Calculated properties

HSE06 predicts that As<sub>i</sub> in diamond (C) (q = +1, spin state 2S = 2) (remark: from a small supercell, whose images affect the defect strongly) has an As self-force constant along the softest principal axis of 46.5 eV/Å², an intermediate principal on-site spring constant k<sub>mid</sub> of arsenic of 57.1 eV/Å² and a maximum principal value of the onsite force-constant tensor Φ<sub>ii</sub> of the arsenic atom of 63.4 eV/Å².

B2GP-PLYP-D3(BJ)//ωB97X-D3(BJ) predicts that gas-phase dissociative attachment (e + SiH(NH<sub>2</sub>)<sub>3</sub> → NH<sub>2</sub> + SiH(NH<sub>2</sub>)<sub>2</sub>⁻) (remark: not checked against measurements) has a thermochemical threshold at 0 K of 3.98 eV.

r2SCAN+rVV10 with HSE06 band edges gives interstitial Fe in AlSb (F-43m) (in the growth that favours it most, with chemical potentials relative to the elements of -0.1 eV for Fe) (remark: a lower state may be missing; not checked against measurements) a formation energy at the VBM for charge state +1 of 1.35 eV, a formation energy at the VBM for charge state 0 of 2.29 eV, a formation energy at the VBM for charge state -1 of 3.92 eV, a formation energy at the VBM for charge state -2 of 6.29 eV, a formation energy at the VBM for charge state -3 of 8.29 eV and an energy of defect formation with the Fermi level at the gap centre of 2.23 eV.

r2SCAN+rVV10 gives MoCl<sub>5</sub> adsorbed on clean Si(100)-(2×2), primitive cell, buckled dimers (molecular adsorption, coverage 0.85 nm⁻²) (remark: at best metastable, as a reacted form is lower in r2SCAN+rVV10) a shortest adsorbate–surface Cl–Si distance of 2.22 angstrom and a largest change in Mo-Cl bond length on adsorption of 0.266 angstrom.

detailed balance with unit sticking on rev-vdW-DF2 predicts that CO<sub>2</sub>(ads) on TiN(100) with N/Ti termination (remark: this method missed its lab check on binding energies) has a log10(k<sub>des</sub>/s⁻¹) at 200 °C of 7.8, a log10(k<sub>des</sub>/s⁻¹) at 300 °C of 9.4 and a log10(k<sub>des</sub>/s⁻¹) at 400 °C of 10.4.

HSE06 on r2SCAN geometries predicts that an O atom (bonded to 1 In, 1 Ga and 1 Zn at 1.89 to 2.07 Å) in amorphous In-Ga-Zn oxide (In:Ga:Zn = 2:2:1) (defect-free, quenched sample 4) (remark: such values missed their lab check; a learned potential made the glass) has an electric quadrupole coupling constant C_Q of the O-17 nucleus of 3.52 MHz.

r2SCAN gives a Ga dangling bond (backed by three N) with Si in place of the Ga near the interface of Al2SiO5 on GaN(0001) (d = 0.8 Å into GaN, interface 1: Ga-polar GaN(0001)/Al<sub>2</sub>SiO<sub>5</sub>) (remark: one site in one model; the same calculation in HSE06 missed its lab check) a +2/+1 trap level above the GaN valence band edge of 1.21 eV and a +1/0 trap level above the GaN valence band edge of 2.14 eV.

r2SCAN+rVV10 predicts that single Rh atom on free-standing ML 1T-HfSe<sub>2</sub> with a top-bottom Se vacancy pair at the shortest possible separation (remark: this method missed its lab check; the empty opening is metastable) has a binding energy at the most stable site, relative to the free atom (positive = bound) of 6.91 eV, an energy at the top of the pass-through barrier, relative to the atom far from the sheet of -5.59 eV, a ΔE at the most stable site vs. bulk Rh of -1.13 eV, a relative energy of the pass-through transition state (zero: Rh atom in its bulk) of 0.19 eV, an energy at the most stable site relative to an adatom on the pristine sheet of -2.81 eV and an energy at the through-sheet saddle point with respect to an adatom on the defect-free sheet of -1.49 eV.

LAK + Boltzmann transport with a constant mean free path gives hexagonal SrHg<sub>3</sub> (No. 194) (DFT-r2SCAN optimised crystal structure) (remark: the same calculation in r2SCAN missed its lab check; a component's sign depends on the scattering that is assumed) a 295 K ordinary Hall coeff. (low field, B along a, − for electrons, + for holes) of -3.58 ×10⁻¹⁰ m³/C, a weak-field ordinary Hall constant at 295 K for a c-axis field (positive if hole-like) of 1.66 ×10⁻¹⁰ m³/C and an orientationally averaged weak-field ordinary Hall coefficient at 295 K of -1.83 ×10⁻¹⁰ m³/C.

LDA on r2SCAN+rVV10 geometries gives a free-standing (100) slab of antipolar orthorhombic (Pbca) HfO<sub>2</sub> with 6 cation layers (planes indexed in a 10.0 Å × 5.2 Å × 5.0 Å cell, peroxide-type O adatom coverage of 2 per 26 Å² cell on each face) (remark: not checked against measurements) a surface energy σ (mean of both faces, relative to the crystal and free O2 at 0 K) of 1.90 J m⁻², a ΔE vs. bulk m-phase (P21/c) and free O<sub>2</sub> at 0 K of 549.1 meV per cation, an E(parent bulk) − E(monoclinic P21/c bulk) of 28.9 meV per cation, an energy of the peroxide-bearing film minus that of the bare film and the O<sub>2</sub> consumed, per added O of -0.219 eV and a magnitude of the vacuum potential step across the slab of 1.16 eV.

HSE06 predicts that Si on Ga's site next to a vacancy of O in InGaZnO4 (P2/m) (with its cations ordered, on the O site with 2 Ga + 2 Zn neighbours at a mean 1.99 Å, net spin 1 μB at charge +2 and 0 μB at charge +1, in a metastable form at charge +2) (remark: one charge is never the lowest (negative U); the pair isn't bound at some charges; such values missed their lab check) has a reorganization energy in charge state +2, from the optimized geometry of charge state +1 of 1.28 eV, a Huang–Rhys factor S for relaxation in charge state +2 from the geometry of charge state +1 of 62, an effective phonon energy ħΩ in charge state +2, along the +2/+1 configuration coordinate of 18 meV, a reorganization energy in charge state +1, from the optimized geometry of charge state +2 of 1.17 eV, a Huang–Rhys factor S for relaxation in charge state +1 from the geometry of charge state +2 of 48 and an effective phonon energy ħΩ in charge state +1, along the +2/+1 configuration coordinate of 21 meV.

ωB97X-D3(BJ) gives gaseous W(CO)4(PH3)⁺ (doublet, cation of: tetracarbonyl(phosphine)tungsten) a length of the shortest bond between central W and ligand C of 1.992 angstrom, a center-to-ligand d<sub>max</sub>(W–C) of 2.092 angstrom, a distance between the tungsten and phosphorus atoms of 2.516 angstrom, a minimum bond angle θ(C–W–C) of 87 degrees, a maximum C-W-C angle of 178 degrees and a smallest ∠(C–W–P) of 87 degrees.

r2SCAN on HSE06 geometries predicts that the Cu<sub>Zn</sub>-F<sub>O</sub> complex in wurtzite ZnO (No. 186) (charge +1, spin 1/2, about Cs symmetry, nucleus: Zn with 4 O at 1.96 to 2.00 Å, 3.1 Å from the atom with the most spin, mean of 2 alike) (remark: the isotropic part lacks core polarization) has an a<sub>iso</sub>(⁶⁷Zn) of -2.69 MHz and a ⁶⁷Zn dipolar hyperfine coupling T (A∥ = a<sub>iso</sub> + 2T) of -0.40 MHz.

r2SCAN+rVV10 on rescaled rev-vdW-DF2 geometries predicts that Si-terminated tetragonal WSi<sub>2</sub>(112) with O substituted for one first-layer Si atom (oxygen relaxes away from the ideal site) (remark: the same calculation in rev-vdW-DF2 missed its lab check on pure metals) has a substitutional formation energy E<sub>f</sub> (μ_O from gaseous H<sub>2</sub>O minus H<sub>2</sub>, μ_Si from bulk solid Si) of -0.04 eV and a seg. energy (ref. like site at depth 4.4 Å, negative favors this site) of -3.60 eV.

HSE06 + one-dimensional multiphonon theory predicts that Mn<sub>Hf</sub> in monoclinic ordered Hf<sub>0.5</sub>Zr<sub>0.5</sub>O<sub>2</sub> (No. 7) (total magnetic moment 3 μB for q = 0 and 4 μB for q = -1) (remark: the host also self-traps holes; near or past the s-wave limit, so it only shows fast capture; such values missed their lab check badly, and real capture can be far faster) has a direct multiphonon hole capture cross-section at 300 K, charge state -1 of 2.1e-14 cm², a direct multiphonon hole capture cross-section at 150 K, charge state -1 of 2.7e-14 cm², a direct multiphonon hole capture cross-section at 450 K, charge state -1 of 2e-14 cm², a hole trapping coefficient at 300 K via direct multiphonon emission, trap charge state -1 prior to capture of 1.5e-07 cm³/s and a local Arrhenius activation energy of the cross-section for capturing a hole at charge -1, near 300 K of 0.00 eV.

ωB97M-V//ωB97X-D3(BJ) predicts that gaseous Rh(chd)⁺ (cation of: (1,3-cyclohexadiene)rhodium) has a multiplicity of the electronic ground state of 1.

RPBE predicts that the Σ5 (310)[001] symmetric tilt grain boundary in CsCl-type IrAl (remark: not checked against measurements) has a W<sub>sep</sub> of 3.04 J m⁻².

LC-ωPBE-D3(BJ)/SMD//B3LYP-D4 predicts that the aqueous cleavage of the In-O bond of [In(OH)3-OSi(OH)3]⁻ (a cluster model of a silicate of In) by H3PO4 (3 further explicit waters, etchant at 1 mol/L, a path on which the metal first binds the new group) (remark: this method missed its lab check; the metal has fewer neighbors than in many solids, so may react far more easily than its film; the metal may hold too few waters; ωB97M-V's barriers on metals are below measured ones; forms with a further bridge, which can be much lower, were left out) has a ΔG‡(25 °C, largest rise from reactants or any earlier minimum, incl. off-path) of 36.2 kJ mol⁻¹ and a log10 k (Eyring, per bond, k in s⁻¹, 25 °C, 1 M etchant) of 6.5.

PBE0-D3(BJ)//ωB97X-D3(BJ) predicts that the gas-phase dissociative ionization e⁻ + GeH3Et → GeH3⁺ + C2H5 + 2 e⁻ (remark: not checked against measurements) has a thermochemical threshold at 0 K of 11.07 eV.

B2GP-PLYP-D3(BJ)//ωB97X-D3(BJ) predicts that the reaction SnFCl<sub>2</sub>(g) + e⁻ → SnCl<sub>2</sub>⁺(g) + F⁻(g) + e⁻ (remark: not checked against measurements) has a thermochemical threshold at 0 K of 9.39 eV.

r2SCAN+rVV10 gives HBr/H/Si<sub>0.5</sub>Ge<sub>0.5</sub>(100)-(2×1) with 1 ML H, i.e. one H per surface dimer atom (molecular adsorption, coverage 0.82 nm⁻²) (remark: one random arrangement of the alloy) an adsorbate charge state from Bader charge analysis (net charge, electron gain negative) of -0.03 e and a vacuum level shift upon adsorption of 0.12 eV.

r2SCAN gives Se replacing Ru at the peak of the γ-surface path for a 1/3[1-100] displacement on (0001) in hexagonal Ru (No. 194) (remark: not checked against measurements; the reference site may not be converged) a segregation energy at the site closest to the fault plane (negative = bound) of -0.875 eV and a change in fault energy per 1% of sites, estimated for a dilute random solid solution of -42.7 mJ/m².

r2SCAN gives slip by 1/3[1-100] on the (0001) plane in hexagonal SiC (No. 186) (6H polytype, glide set, n = 2×10²⁰ cm⁻³ (free electrons)) (remark: not checked against measurements) an unstable SFE with out-of-plane relaxation only of 3082 mJ/m², a fractional slip displacement at the energy maximum, relaxed only along the plane normal of 0.5, a theoretical shear strength from the maximum slope of the γ-surface slip path, with relaxation only perpendicular to the slip plane of 55.12 GPa and a generalised stacking fault energy at complete slip, with relaxation restricted to the normal direction of -9.4 mJ/m².

r2SCAN predicts that Cl-for-Co substitution at the B20 CoSi(001)//O-terminated α-quartz SiO<sub>2</sub>(0001) coincidence interface (energetically preferred site, 1.54 nm² of interface per solute atom, 8:7 surface cells matched at 0°, mismatch strain of 2.9% and 1.8% taken up by SiO<sub>2</sub>) (remark: an idealized interface, with no sites tried inside the SiO2; the partner has distorted; the host has moments that may be an artifact; the interface was relaxed in a higher electronic state) has a shortest Cl–Si interatomic distance involving the solute of 2.12 angstrom, a shortest Cl–Co interatomic distance involving the solute of 2.39 angstrom, a shortest Cl–O interatomic distance involving the solute of 2.79 angstrom, a Bader charge of the Cl solute of -0.71 e and a chlorine solute atomic volume from Voronoi analysis of 19.0 Å^3.